{"formula": "Si-I", "case": "boron–vacancy pair (V_Si–B_Si), in its lowest form at each charge", "xc": "r²SCAN", "transition level ε(0/+) measured from the VBM [eV]": 0.10, "pressure derivative of the (+1/0) level position above the valence-band maximum [meV/GPa]": -29, "d[E_C − ε(+1/0)]/dP [meV/GPa]": 11}
{"formula": "amorphous In-Ga-Zn oxide (In:Ga:Zn = 1:1:4)", "case": "Zn atom (bonded to 4 O; 3.40 Å from the defect) at an O vacancy holding one H (charge +1; as H on metal; the missing O was bonded to 1 Ga and 3 Zn; nearest metals Ga at 1.7 Å, Zn at 1.9 Å, Zn at 2.5 Å, Zn at 2.6 Å and Zn at 3.2 Å)", "xc": "r²SCAN", "remark": "not checked against measurements; a learned potential made the glass; includes a lasting rearrangement of the glass; without the cell's charged background, about 0.2 eV higher per unit of positive charge; with the core hole its sign may differ", "initial-state zinc 1s core-electron binding energy minus its mean value in the film without defects [eV]": 0.04, "initial-state ΔBE(Zn 1s) vs. the same atom without the defect [eV]": 0.22}